DFT-PBEsol run on NaHClBr in Cm finished: lowest zone-center optical phonon frequency (negative if imaginary) = 72.62 cm^-1, average ε_∞ = 2.579, static refractive index n(0) averaged over directions = 1.606
G0W0+BSE run on thortveitite-type scandium pyrogermanate in C2/m finished: lowest direct exciton binding energy = 0.896 eV, energy of the lowest optically active exciton = 5.755 eV, n_BSE(589 nm) = 1.966; vs measured: refractive index = 1.847
DFT-r2SCAN run on Zr2W3N5 in P-6m2, in the Ti2W3N5 lattice finished: mean distance to the closest neighbouring atom = 2.129 Å, average of the 6 shortest interatomic distances from the Zr site = 2.266 Å
PET-MAD-S 1.6 (machine-learned potential) run on La2Pt4ZnAg3 in C222 finished: volume per atom = 20.4 A^3/atom
PBEsol+DMFT run on Ti3O in R-3c, on the lattice of Zr3O finished: computed energy gap = 0.00 eV
DFT-r2SCAN run on CaMgZn2Al in I-4m2 finished: lowest zone-center optical phonon frequency (negative if imaginary) = 107.7 cm^-1
DFT-PBEsol run on IrCuAl2 in P-6m2 finished: E_form = -0.36 eV/atom
DFT-r2SCAN run on MgZnSe2 in P-4m2, 6 GPa finished: lattice parameter a = 3.974 Å, cell parameter along the c axis = 5.675 Å, D_calc = 4.588 g/cm³, mean distance to the closest neighbouring atom = 2.423 Å, shortest Se–neighbor distance in the first coordination shell = 2.404 Å, longest Se–neighbour distance in the first coordination sphere = 2.480 Å
TM run on PbNbNO2 in I4cm finished: computed energy gap = 0.79 eV
PET-OMat-S (machine-learned potential) run on AgAuIn4 in P4/mmm finished: isotropic shear modulus μ (Hill approximation) = 17.40 GPa, Hill-averaged Young's modulus = 46.35 GPa, C11 = 70.07 GPa, C12 = 31.73 GPa, C13 = 36.44 GPa, C33 = 64.83 GPa
PBEsol+D3 run on CaOCl in C2/m (remark: without LO-TO splitting) finished: highest-frequency Γ mode without LO–TO splitting = 884 cm^-1
DFT-PBEsol run on HfZr4Cu in P4/mmm finished: electrical resistivity at 300 K = 73.7 uOhm cm
SevenNet-0 (machine-learned potential) run on V2GaC in P63/mmc, -1.5% biaxial strain in the (0001) plane finished: lowest zone-center optical phonon frequency (negative if imaginary) = 57.80 cm^-1
r2SCAN50 run on BeO (beryllium oxide) in I4/m, +3% equibiaxial strain in (001) finished: computed E_g^dir = 11.20 eV; vs measured: unstrained BeO (P63mc): band gap = 10.6 eV
optB86b-vdW run on MnPd2Sn in Fm-3m finished: E_form = -0.38 eV/atom
DFT-HSE06 run on CaAuCuSi2 in I-4m2 finished: volume per atom = 17.6 A^3/atom